Simulation summary

the B2 VMn (110) surface (4.0 Å thin film) was studied in revPBE (remark: doubtful), where its WF equals 4.46 eV.
Within r²SCAN, the (100) surface of Ti2Ni2In (P42/mnm) (13.7 Å film) is found to have a WF of 3.81 eV.
Within LDA, the (010) surface of InAl3AsBi3 (Cm) (6.6 Å film) is found to have a WF of 4.86 eV.
A (001) thin film of CoAl<sub>6</sub> (thickness of about 13 Å, with substitution of the outermost Al by Cu) was studied in r²SCAN, where its WF equals 4.52 eV.